Computed values

formula	system	theory	remark	result
α-cristobalite SiO2(101) with 4.9 Q³ silanols/nm²	C atom (in C7H12HfNS; bonded to H, 2 C and Hf; one of 5 alike) of the adsorbed product of the step O-Hf(C5H5)(NMe2)2* + H2S → O-Hf(C5H5)(NMe2)(SH)* + HNMe2 (earlier: HfCp(NMe2)3 binds at O-H and loses NMe2 as HNMe2), coverage 0.61 × 10¹⁴ cm⁻²	HSE06 ΔSCF on r2SCAN+rVV10 geometries	not checked against measurements; the product may have lower forms	shift in carbon 1s binding energy from that of carbon bonded to H, 2 C and Hf in gaseous cyclopentadienyltris(dimethylamido)hafnium 0.47 eV
amorphous HfO2 with 6.7 OH per nm²	C atom (in CH2O; bonded to 2 H and O, and to O of the surface) of reacted HCHO (turned into CH3O2 (with OH from the slab, on Hf)), coverage 0.84 per nm²	HSE06 ΔSCF on r2SCAN+rVV10 geometries	not checked against measurements; one small patch, and a learned potential made the glass; other products may be lower	ΔE_B(C 1s) relative to gaseous HCHO (reference C bound to 2 H and O) -2.66 eV
(2×2)-O/Ru(0001) (0.25 ML, hcp hollow)	C atom (bonded to 2 H and 2 C) of intact adsorbed Si(nPr)Cl3, coverage 0.99 × 10¹⁴ cm⁻²	RPBE ΔSCF on r2SCAN+rVV10 geometries	not checked against measurements; at best metastable, as a reacted form is lower	core-level C 1s binding-energy shift (relative to C bonded to 2 H and 2 C in gaseous Si(nPr)Cl3, after adding the adsorbate-free surface's work function) -0.96 eV
β-Si3N4(0001) termination carrying 6.0 NH2 + 6.0 NH per nm²	C atom (in C7H13HfN2; bonded to H, 2 C and Hf; one of 5 alike) of the adsorbed product of the step N-Hf(C5H5)(NMe2)2* + NH3 → N-Hf(C5H5)(NH2)(NMe2)* + HNMe2 (earlier: HfCp(NMe2)3 binds at N-H and loses NMe2 as HNMe2), coverage 0.67 × 10¹⁴ cm⁻²	PBEsol ΔSCF on r2SCAN+rVV10 geometries	not checked against measurements; the product may have lower forms	shift in carbon 1s binding energy from that of carbon bonded to H, 2 C and Hf in gaseous cyclopentadienyltris(dimethylamido)hafnium -0.95 eV
Si(100)-2×1 surface saturated with H–Si–Si–OH dimers, all oriented the same way within a row	C atom (in a molecule with no bond to the surface; bonded to H and 2 C; one of 5 alike) of intact adsorbed aniline, coverage 0.85 × 10¹⁴ cm⁻²	HSE06 ΔSCF on r2SCAN+rVV10 geometries	not checked against measurements	core-level C 1s binding-energy shift (relative to C bonded to H and 2 C in gaseous aniline, 1.39 and 1.40 Å from its heavy neighbours) -0.65 eV
Al2O3 (amorphous, 7.2 surface OH per nm²)	C atom (bonded to 2 H, O and C) of intact adsorbed BuOH, coverage 0.90 × 10¹⁴ cm⁻²	r2SCAN ΔSCF on r2SCAN+rVV10 geometries	not checked against measurements; one small patch, and a learned potential made the glass; the surface is metastable, as it has a lower form	core-level C 1s binding-energy shift (relative to C bonded to 2 H, O and C in gaseous BuOH) 0.32 eV; initial-state part of the C 1s shift (relative to C bonded to 2 H, O and C in gaseous BuOH) 1.26 eV; final-state (screening) part of the C 1s shift (relative to C bonded to 2 H, O and C in gaseous BuOH) -0.94 eV